At the PBEsol level, Ti$_2$NbCu$_6$ (space group P6/mmm, hexagonal) (under an applied pressure of 4.5 GPa) shows an atomic volume of 12.7 Å³/atom.
According to rVV10, C5RuSe5 (space group C2/c) (at 2 GPa) has an atomic volume of 21.9 Å³/atom.
At the r2SCAN+rVV10 level, W$_2$MoTiTe$_8$ (space group P3m1, trigonal) shows an atomic volume of 26.3 Å³/atom.
At the SevenNet-l3i5+D3(BJ) (machine-learned potential) level, C$_{24}$H$_{15}$F$_6$O$_8$BiS$_8$ (space group P$\bar{1}$, triclinic) shows an atomic volume of 11.7 Å³/atom.
At the PBEsol level, spinel ZnGa$_2$O$_4$ shows an atomic volume of 10.4 Å³/atom.
At the LDA level, InGeSb (space group R3m, rhombohedral) shows an atomic volume of 25.5 Å³/atom.
At the PET-OMat-S+D3(BJ) (machine-learned potential) level, KNa2VSe4 (space group I-42m) shows an atomic volume of 28.2 Å³/atom.
At the PET-OMat-S (machine-learned potential) level, Hf$_6$TlGaN (space group F$\bar{4}$3m, cubic) shows an atomic volume of 19.1 Å³/atom.